Simulation summary

| crystal | case | method | remark | surface-normal kinetic energy of the escaping fragment at 328.33 fs [eV] |
|---|---|---|---|---|
| amorphous HfO2 with 6.7 OH per nm², then modified (added HCl: 0.8 per nm²) | recoil ejection of HfCl from the surface, kick along the outward normal to the group HfCl as a whole, which has 6 Hf-O bonds to the surface and whose Hf lies 3.26 Å below the highest atom, 1.19 nm² cell at 0 K, one trajectory after a recoil of 20.41 eV, the departing fragment being the kicked atoms with any ligands that hung on them, less any that have broken away | r2SCAN molecular dynamics | may be off, as the trajectory didn't conserve energy well; a learned potential made the glass | 1.10 |